First-principles data

## Sb on Mo's site in free-standing monolayer 2H-MoS2
DFT-HSE06 results
remark: a lower bound, as the guest's own compounds aren't counted; not checked against measurements
defect formation energy in the neutral charge state, Mo-rich limit, elemental solid Sb reference: 6.12 eV
defect formation energy in the neutral charge state, S-rich limit, elemental solid Sb reference: 3.20 eV